Simulation summary

r2SCAN predicts that an O atom (bonded to 3 In and 1 Ga; 2.93 Å from the defect) at an O vacancy holding one H (charge -1; as H on metal; the missing O was bonded to 2 In and 1 Ga; nearest metals Zn at 1.7 Å, In at 2.0 Å, In at 2.5 Å, Zn at 3.0 Å and Ga at 3.5 Å) in amorphous InGaZnO4 (cooled at 270 K/ps) (remark: not checked against measurements; a learned potential made the glass; it may ionize in a larger cell; metals trap two of the electrons, and in HSE06 such forms are almost never as stable as charge +1; without the cell's charged background, about 0.2 eV higher per unit of positive charge; with the core hole its sign may differ) has an initial-state O 1s binding-energy shift (relative to its element's mean in the defect-free film) of 0.22 eV and an initial-state O 1s binding-energy shift (relative to the same atom without the defect) of -0.16 eV.
r2SCAN predicts that an O atom (bonded to 1 In and 2 Ga; 2.78 Å from the defect) at an O vacancy (charge +2; the missing O was bonded to 1 In and 2 Ga; nearest metals Ga at 1.7 Å, Ga at 1.8 Å, In at 2.1 Å, Ga at 3.0 Å and Ga at 3.2 Å) in amorphous oxide of In and Ga in the atomic ratio 1:1 (remark: not checked against measurements; a learned potential made the glass; without the cell's charged background, about 0.2 eV higher per unit of positive charge; with the core hole its sign may differ) has an initial-state O 1s binding-energy shift (relative to its element's mean in the defect-free film) of 0.10 eV and an initial-state O 1s binding-energy shift (relative to the same atom without the defect) of 0.07 eV.
r2SCAN gives an O atom (bonded to 3 In; 3.83 Å from the defect) at interstitial H (charge -1; as a hydroxyl; nearest metals Ga at 2.4 Å, In at 2.8 Å, In at 3.0 Å, In at 3.1 Å and In at 3.1 Å) in amorphous In-Ga-Zn oxide (In:Ga:Zn = 10:1:1) (remark: not checked against measurements; a learned potential made the glass; metals trap two of the electrons, and in HSE06 such forms are almost never as stable as charge +1; includes a lasting rearrangement of the glass; without the cell's charged background, about 0.2 eV higher per unit of positive charge; with the core hole its sign may differ) an initial-state O 1s binding-energy shift (relative to its element's mean in the defect-free film) of -0.22 eV and an initial-state O 1s binding-energy shift (relative to the same atom without the defect) of 0.07 eV.
r2SCAN gives an O atom (bonded to 4 In; to 3 In without the defect; 3.28 Å from the defect) at interstitial H (charge -1; as a hydroxyl; nearest metals In at 2.6 Å, In at 2.6 Å, In at 2.8 Å, In at 2.9 Å and In at 3.0 Å) in amorphous In2O3 (remark: not checked against measurements; a learned potential made the glass; it may ionize in a larger cell; metals trap two of the electrons, and in HSE06 such forms are almost never as stable as charge +1; includes a lasting rearrangement of the glass; without the cell's charged background, about 0.2 eV higher per unit of positive charge; with the core hole its sign may differ) an initial-state O 1s binding-energy shift (relative to its element's mean in the defect-free film) of -0.11 eV and an initial-state O 1s binding-energy shift (relative to the same atom without the defect) of -0.05 eV.
r2SCAN gives an O atom (bonded to 1 In and 2 Ga; 2.85 Å from the defect) at an O vacancy holding one H (charge +1; as H on metal; the missing O was bonded to 2 In, 1 Ga and 1 Zn; nearest metals Ga at 1.9 Å, In at 2.4 Å, In at 2.5 Å, Zn at 2.6 Å and In at 3.4 Å) in a-In–Ga–Zn–O with cation ratio In:Ga:Zn = 3:1:1 (remark: not checked against measurements; a learned potential made the glass; without the cell's charged background, about 0.2 eV higher per unit of positive charge; with the core hole its sign may differ) an initial-state O 1s binding-energy shift (relative to its element's mean in the defect-free film) of 0.28 eV and an initial-state O 1s binding-energy shift (relative to the same atom without the defect) of 0.10 eV.
r2SCAN predicts that an O atom (bonded to 1 Ga and 2 Zn; 3.26 Å from the defect) at an O vacancy (charge +2; the missing O was bonded to 1 In, 1 Ga and 1 Zn; nearest metals Zn at 2.3 Å, Ga at 2.7 Å, In at 3.0 Å, In at 3.1 Å and Ga at 3.4 Å) in a-In–Ga–Zn–O with cation ratio In:Ga:Zn = 2:1:2 (remark: not checked against measurements; a learned potential made the glass; without the cell's charged background, about 0.2 eV higher per unit of positive charge; with the core hole its sign may differ) has an initial-state O 1s binding-energy shift (relative to its element's mean in the defect-free film) of 0.53 eV and an initial-state O 1s binding-energy shift (relative to the same atom without the defect) of 0.17 eV.
r2SCAN predicts that an O atom (bonded to 3 In and 1 Zn; 3.44 Å from the defect) at interstitial H (charge +1; as a hydroxyl; nearest metals Zn at 2.4 Å, Zn at 2.6 Å, Zn at 2.9 Å, In at 2.9 Å and In at 3.4 Å) in a-In–Ga–Zn–O with cation ratio In:Ga:Zn = 1:1:2 (remark: not checked against measurements; a learned potential made the glass; without the cell's charged background, about 0.2 eV higher per unit of positive charge; with the core hole its sign may differ) has an initial-state O 1s binding-energy shift (relative to its element's mean in the defect-free film) of 0.38 eV and an initial-state O 1s binding-energy shift (relative to the same atom without the defect) of 0.17 eV.
r2SCAN gives an O atom (bonded to 3 In and 1 Ga; 2.71 Å from the defect) at an O vacancy holding two H (charge +2; as one H on metal and a hydroxyl; the missing O was bonded to 2 In, 1 Ga and 1 Zn; nearest metals In at 1.6 Å, Ga at 2.4 Å, In at 2.5 Å, Zn at 2.8 Å and In at 3.7 Å) in a-In–Ga–Zn–O with cation ratio In:Ga:Zn = 4:1:1 (remark: not checked against measurements; a learned potential made the glass; without the cell's charged background, about 0.2 eV higher per unit of positive charge; with the core hole its sign may differ) an initial-state O 1s binding-energy shift (relative to its element's mean in the defect-free film) of 0.25 eV and an initial-state O 1s binding-energy shift (relative to the same atom without the defect) of 0.34 eV.